{"compound": "Sr₄Au₅Ge₃", "space_group": "Cm, No. 8", "method": "DFT-r2SCAN", "second-order elastic constant C11 [GPa]": 82.2, "second-order elastic constant C12 [GPa]": 44.9, "second-order elastic constant C13 [GPa]": 17.7, "second-order elastic constant C22 [GPa]": 131, "second-order elastic constant C23 [GPa]": 44.5, "second-order elastic constant C33 [GPa]": 69.5}
{"compound": "CaPaF6", "space_group": "Fm-3m", "method": "DFT-r2SCAN", "local magnetic moment on Pa [μ_B]": 0.80}
{"compound": "SrYCuTeS₂", "space_group": "Cmcm, No. 63", "method": "r2SCAN+rVV10", "conduction-band effective mass [m_0]": 0.72}
{"compound": "Sc₆Pd₅Sn", "space_group": "Cmmm, No. 65", "method": "DFT-r2SCAN", "ε2^inter(3 eV)": 6.5, "ε2^inter(5 eV)": 14}
{"compound": "LaMoF₆", "space_group": "C2/m, No. 12", "method": "r2SCAN+U", "lanthanum electric field gradient (Vzz) [×10²¹ V/m²]": 20.2, "La quadrupolar asymmetry parameter ηQ": 0.26, "La quadrupolar coupling constant CQ (absolute value) [MHz]": 100, "highest La NQR frequency [MHz]": 21.4, "molybdenum electric field gradient (Vzz) [×10²¹ V/m²]": -7.13, "Mo quadrupolar asymmetry parameter ηQ": 0.55}
{"compound": "Hf₆PtAl₂", "space_group": "P-62m, No. 189", "method": "DFT-r2SCAN", "interband ε2 averaged over 800–2500 nm": 25}
{"compound": "La₇Rh₅In₆Ge₃", "space_group": "P-6, No. 174", "method": "DFT-r2SCAN", "E_form [eV/atom]": -0.86}
{"compound": "Cu6InO8Cl", "space_group": "Fm-3m", "method": "DFT-r2SCAN", "Cl 3p orbital occupancy per atom": 5.7, "normalized first moment of the occupied Cl 3p projected density of states about EF [eV]": -2.50, "O 2p orbital occupancy per atom": 5.0, "normalized first moment of the occupied O 2p projected density of states about EF [eV]": -4.32}
{"compound": "SrTeS₃", "space_group": "P2₁2₁2₁, No. 19", "method": "r2SCAN+rVV10", "slope of Eg versus pressure [meV/GPa]": -168, "theoretical dE_g/d ln V [eV]": 5.27, "theoretical volume deformation potential of the minimum direct band gap [eV]": 4.19, "bulk modulus under hydrostatic loading [GPa]": 31.4}
{"compound": "Ba5Al5Sb", "space_group": "P-6m2", "method": "DFT-r2SCAN", "wavelength of the dip in R(λ) [nm]": 520, "reflectance at the dip minimum [%]": 46}
{"compound": "ScCu6Ga4", "space_group": "P-6m2", "method": "DFT-r2SCAN", "plasma frequency [eV]": 5.52, "rms Fermi velocity ⟨v_F²⟩^(1/2) [×10⁵ m/s]": 7.12, "figure of merit ρ0λ [×10⁻¹⁶ Ω m²]": 12.4, "minimum plasma frequency [eV]": 5.23, "largest principal plasma frequency [eV]": 6.07, "product of bulk resistivity and mean free path (ρ0λ) along the optimal axis [×10⁻¹⁶ Ω m²]": 9.76}
{"compound": "AlF₃", "space_group": "Cmmm, No. 65", "method": "DFT-r2SCAN", "Bader volume averaged over Al sites [Å^3]": 3.0, "Bader volume averaged over F sites [Å^3]": 14.2}
{"compound": "Ti4MnIr3", "space_group": "I4/mmm", "method": "DFT-r2SCAN", "mean Bader charge on titanium atoms [e]": 1.48, "mean Bader charge on manganese atoms [e]": -0.44, "mean Bader charge on iridium atoms [e]": -1.83}
{"compound": "Y₅Si₂Bi", "space_group": "I4/mcm, No. 140", "method": "DFT-r2SCAN", "Bi 6p orbital occupancy per atom": 3.8, "normalized first moment of the occupied Bi 6p projected density of states about EF [eV]": -3.07}
{"compound": "SnAs", "space_group": "I4mm, No. 107", "method": "r2SCAN+rVV10", "reflectivity at 450 nm [%]": 68, "reflectivity at 550 nm [%]": 64, "reflectivity at 633 nm [%]": 57, "reflectivity at 650 nm [%]": 57}
{"compound": "NiSc₂SnO₆", "space_group": "R3, No. 146", "method": "r2SCAN+U", "slope of Eg versus pressure [meV/GPa]": 20.6, "theoretical dE_g/d ln V [eV]": -3.76, "theoretical volume deformation potential of the minimum direct band gap [eV]": -3.73, "d ln M/d ln V": 0.01, "bulk modulus under hydrostatic loading [GPa]": 183}
{"compound": "BaAuGa2", "space_group": "Cmcm", "method": "DFT-r2SCAN", "CIELAB lightness": 75, "a*": 1, "b* value": 2, "C*": 2}
{"compound": "ordered Ba₀.₂₅Sr₀.₇₅ZrO₃", "space_group": "Pm, No. 6", "method": "DFT-r2SCAN", "splitting of the top two valence bands [eV]": 0.00}
{"compound": "RbNpPo₂", "space_group": "R-3m, No. 166", "method": "DFT-HSE06", "theoretical minimum vertical gap between the valence and conduction bands [eV]": 1.63}
{"compound": "Na₃Sr₂UTe₆", "space_group": "C2/m, No. 12", "method": "r2SCAN+rVV10 shifted to the HSE06 gap", "static refractive index n(0)": 2.64, "clamped-ion dielectric permittivity ε(∞)": 6.99, "refractive index at 589 nm": 2.68, "long-wavelength birefringence": 0.060, "Δn at 589 nm": 0.223, "direct-transition absorption onset at α = 1 × 10⁴ cm⁻¹ [eV]": 1.46}
{"compound": "Cs₃NiCl₅", "space_group": "P-1, No. 2", "method": "r2SCAN+U+rVV10 shifted to the HSE06 gap", "direct-transition absorption onset at α = 1 × 10⁴ cm⁻¹ [eV]": 3.88, "theoretical absorption edge offset above Eg [eV]": 0.05, "direct-transition absorption onset at α = 10 × 10⁴ cm⁻¹ [eV]": 5.09, "optical absorption coefficient for vertical transitions at a wavelength of 589 nm [per μm]": 0.00, "maximum theoretical PV efficiency for a 0.5-micrometer-thick absorber (direct absorption only) [%]": 0.1}
{"compound": "Y4SnGeN2", "space_group": "P-6m2", "system": "119Sn Mössbauer spectrum", "method": "DFT-r2SCAN", "Sn isomer shift relative to CaSnO₃ or SnO₂ [mm/s]": 2.18, "Mössbauer quadrupole splitting of tin [mm/s]": 2.90, "tin electric field gradient (Vzz) [×10²¹ V/m²]": -35.0, "Sn quadrupolar asymmetry parameter ηQ": 0.00}
{"compound": "Na2SiS3", "space_group": "P21/c", "method": "DFT-r2SCAN", "Si 3p orbital occupancy per atom": 2.2, "S 3p orbital occupancy per atom": 4.9, "centre of gravity of the occupied S 3p states with respect to the top of the valence band [eV]": -1.67}
{"compound": "Cs₂Li₂SnI₆", "space_group": "C2/m, No. 12", "method": "r2SCAN+rVV10", "dNN(Li–I) [Å]": 2.61, "dNN(Sn–I) [Å]": 3.16, "dNN(Cs–I) [Å]": 3.84}